Formula & Method & Remark & Thermochemical threshold E_th(0 K) [eV] \\
\hline
gas-phase dissociative ionization e⁻ + RhCp(CO)(PMe3) → RhCp(PMe3)⁺ + CO + 2 e⁻ & ωB97M-V//ωB97X-D3(BJ) & not checked against measurements & 8.01 \\